Formula & Method & Remark & Energy change of the surface reaction, each species adsorbed on its own [eV] \\
\hline
the reaction HCO* → CH* + O* on Al/Cu-terminated η2-CuAl(001) (axes b < c < a) & optB88-vdW//rev-vdW-DF2 & not checked against measurements & -1.08 \\